DFT results

## Al$_2$O$_3$-capped fcc Ir(111) with a thin, melt-quenched cap, layer areal density 49 atoms/nm², average of 2 samples, 102 Å² in-plane cell
r²SCAN + Boltzmann transport results
remark: this method missed its lab check; a learned potential made the layer
diffuse scattering fraction 1 - p (0 for specular scattering): 0.788
surface-scattering contribution to the resistivity–thickness product per surface, thick-film limit: 4.62 μΩ cm nm

## face-centered cubic Ir(111) with one adsorbed H atom in each surface cell, lateral cell area of 102 Å²
PBEsol + Boltzmann transport results
remark: the same calculation in r2SCAN missed its lab check
diffuse scattering fraction 1 - p (0 for specular scattering): 0.634
surface-scattering contribution to the resistivity–thickness product per surface, thick-film limit: 3.72 μΩ cm nm
defect cross-section for diffuse scattering: 10.0 Å²
defect-induced increase in the resistivity-thickness product, scaled to a defect density of 1 nm⁻²: 0.59 μΩ cm nm

## fcc Al(100) with a flat, clean surface, 128 Å² surface cell
r²SCAN + Boltzmann transport results
remark: this method missed its lab check
diffuse scattering fraction 1 - p (0 for specular scattering): 0.075
surface-scattering contribution to the resistivity–thickness product per surface, thick-film limit: 0.85 μΩ cm nm
surface diffuseness 1 − p of the unrelaxed structure (0 = fully specular): 0.071
surface-scattering contribution to the resistivity–thickness product per surface, thick-film limit, for fully diffuse scattering (p = 0): 11.31 μΩ cm nm

## Al-terminated P63/mmc-Al$_3$Ir(0001) surface, atomically flat and clean, termination whose top layer sits 1.32 Å above the next (Al/Ir) layer, primitive surface unit cell
r²SCAN + Boltzmann transport results
remark: this method missed its lab check on pure metals
diffuse scattering fraction 1 - p (0 for specular scattering): 0.002
surface-scattering contribution to the resistivity–thickness product per surface, thick-film limit: 0.17 μΩ cm nm
surface diffuseness 1 − p of the unrelaxed structure (0 = fully specular): 0.003
surface-scattering contribution to the resistivity–thickness product per surface, thick-film limit, for fully diffuse scattering (p = 0): 79.05 μΩ cm nm

## fcc Cu(111) with one substitutional Si atom per cell in its top layer, lateral cell area of 89 Å²
r²SCAN + Boltzmann transport results
remark: this method missed its lab check
diffuse scattering fraction 1 - p (0 for specular scattering): 0.452
surface-scattering contribution to the resistivity–thickness product per surface, thick-film limit: 5.27 μΩ cm nm
defect cross-section for diffuse scattering: 22.4 Å²
defect-induced increase in the resistivity-thickness product, scaled to a defect density of 1 nm⁻²: 2.61 μΩ cm nm

## RhAl (110) face, CsCl-type, carrying 4.0 deposited chlorine atoms per square nanometre, put down at random and annealed, mean over 2 configurations, 100 Å² surface unit cell
r²SCAN + Boltzmann transport results
remark: this method missed its lab check on pure metals; a wider cell would probably scatter more
diffuse scattering fraction 1 - p (0 for specular scattering): 0.367
Δρ·d per surface, thick-film limit, averaged over current directions: 10.38 μΩ cm nm
Δρ·d per surface, thick-film limit, I ∥ [001]: 12.42 μΩ cm nm
Δρ·d per surface, thick-film limit, I ∥ [1$\bar{1}$0]: 8.38 μΩ cm nm

## Si-terminated C54 TiSi2(111) with a flat, clean surface, cut with its top layer 0.28 Å above the next (Si) layer, primitive surface cell, with a the shortest axis and c the longest
r²SCAN + Boltzmann transport results
remark: this method missed its lab check on pure metals
diffuse scattering fraction 1 - p (0 for specular scattering): 0.530
Δρ·d per surface, thick-film limit, averaged over current directions: 12.93 μΩ cm nm
Δρ·d per surface, thick-film limit, I ∥ [1$\bar{1}$0]: 12.52 μΩ cm nm
added resistivity times thickness per surface of a thick film (current perpendicular to [1-10]): 13.34 μΩ cm nm
surface diffuseness 1 − p of the unrelaxed structure (0 = fully specular): 0.521
surface-scattering contribution to the resistivity–thickness product per surface, thick-film limit, for fully diffuse scattering (p = 0): 24.38 μΩ cm nm

## single Cl adatom per surface supercell on Al-terminated θ-phase CuAl$_2$(001), lateral cell area of 144 Å²
PBEsol + Boltzmann transport results
remark: the same calculation in r2SCAN missed its lab check on pure metals
diffuse scattering fraction 1 - p (0 for specular scattering): 0.266
surface-scattering contribution to the resistivity–thickness product per surface, thick-film limit: 5.04 μΩ cm nm
defect cross-section for diffuse scattering: 13.4 Å²
defect-induced increase in the resistivity-thickness product, scaled to a defect density of 1 nm⁻²: 2.55 μΩ cm nm

## D019 Al3Y(0001) with a flat, clean surface, lateral cell area of 137 Å²
PBEsol + Boltzmann transport results
remark: the same calculation in r2SCAN missed its lab check on pure metals
diffuse scattering fraction 1 - p (0 for specular scattering): 0.335
surface-scattering contribution to the resistivity–thickness product per surface, thick-film limit: 20.40 μΩ cm nm
surface diffuseness 1 − p of the unrelaxed structure (0 = fully specular): 0.331
surface-scattering contribution to the resistivity–thickness product per surface, thick-film limit, for fully diffuse scattering (p = 0): 60.94 μΩ cm nm

## Al/Cu-terminated C2/m CuAl(100) with a flat, clean surface, primitive surface cell, cell with β = 125°
PBEsol + Boltzmann transport results
remark: the same calculation in r2SCAN missed its lab check on pure metals
diffuse scattering fraction 1 - p (0 for specular scattering): 0.300
Δρ·d per surface, thick-film limit, averaged over current directions: 6.03 μΩ cm nm
Δρ·d per surface, thick-film limit, I ∥ [010]: 4.68 μΩ cm nm
Δρ·d per surface, thick-film limit, I ∥ [001]: 7.37 μΩ cm nm
surface diffuseness 1 − p of the unrelaxed structure (0 = fully specular): 0.268
surface-scattering contribution to the resistivity–thickness product per surface, thick-film limit, for fully diffuse scattering (p = 0): 20.13 μΩ cm nm

## Al-terminated θ-CuAl2(100) under a thin melt-quenched TiN layer, overlayer: 43 atoms/nm², samples averaged: 2, as-cut height of top layer over next (Al) layer: 1.09 Å, surface cell: 115 Å²
LAK + Boltzmann transport results
remark: the same calculation in r2SCAN missed its lab check on pure metals; a learned potential made the layer; the bare face reconstructs in this cell; so thin a layer can crystallize, which makes the result depend on the cell
diffuse scattering fraction 1 - p (0 for specular scattering): 0.830
Δρ·d per surface, thick-film limit, averaged over current directions: 12.34 μΩ cm nm
Δρ·d per surface, thick-film limit, I ∥ [001]: 10.87 μΩ cm nm
Δρ·d per surface, thick-film limit, I ∥ [010]: 13.80 μΩ cm nm

## IrO$_2$-capped fcc Ir(100) with a thin, melt-quenched cap, layer areal density 43 atoms/nm², average of 2 samples, 118 Å² in-plane cell
PBEsol + Boltzmann transport results
remark: the same calculation in r2SCAN missed its lab check; a learned potential made the layer
diffuse scattering fraction 1 - p (0 for specular scattering): 0.898
surface-scattering contribution to the resistivity–thickness product per surface, thick-film limit: 6.59 μΩ cm nm

## bcc Mo(100) roughened by 0.5 monolayer of its own atoms on random lattice sites and then with 3.8 Cl atoms per nm², deposited at random and annealed, mean over 2 configurations, 159 Å² surface unit cell
LAK + Boltzmann transport results
remark: the same calculation in r2SCAN missed its lab check; the bare face reconstructs in this cell
diffuse scattering fraction 1 - p (0 for specular scattering): 0.827
surface-scattering contribution to the resistivity–thickness product per surface, thick-film limit: 11.12 μΩ cm nm

## hcp Ru(10-11) roughened by 0.5 monolayer of its own atoms on random lattice sites, mean of 2 samples, cut with its top layer 0.34 Å above the next, 105 Å² surface cell
PBEsol + Boltzmann transport results
remark: the same calculation in r2SCAN missed its lab check
diffuse scattering fraction 1 - p (0 for specular scattering): 0.882
Δρ·d per surface, thick-film limit, averaged over current directions: 7.99 μΩ cm nm
Δρ·d per surface, thick-film limit, I ∥ [1$\bar{2}$10]: 8.00 μΩ cm nm
Δρ·d per surface, thick-film limit, I ∥ [10$\bar{1}$$\bar{2}$]: 7.97 μΩ cm nm

## Si-terminated C11b-WSi$_2$(101) surface, atomically flat and clean, cut leaving the top layer 0.98 Å over a (Si) layer, smallest surface repeat unit
r²SCAN + Boltzmann transport results
remark: this method missed its lab check on pure metals
diffuse scattering fraction 1 - p (0 for specular scattering): 0.477
Δρ·d per surface, thick-film limit, averaged over current directions: 48.26 μΩ cm nm
Δρ·d per surface, thick-film limit, I ∥ [010]: 4.40 μΩ cm nm
Δρ·d per surface, thick-film limit, I ∥ [10$\bar{1}$]: 90.64 μΩ cm nm
surface diffuseness 1 − p of the unrelaxed structure (0 = fully specular): 0.480
surface-scattering contribution to the resistivity–thickness product per surface, thick-film limit, for fully diffuse scattering (p = 0): 101.11 μΩ cm nm

## bcc W(100) with one adsorbed Si atom per cell, 161 Å² surface cell
r²SCAN + Boltzmann transport results
remark: this method missed its lab check; the bare face reconstructs in this cell
diffuse scattering fraction 1 - p (0 for specular scattering): 0.641
surface-scattering contribution to the resistivity–thickness product per surface, thick-film limit: 12.47 μΩ cm nm
defect cross-section for diffuse scattering: 34.5 Å²
defect-induced increase in the resistivity-thickness product, scaled to a defect density of 1 nm⁻²: 6.71 μΩ cm nm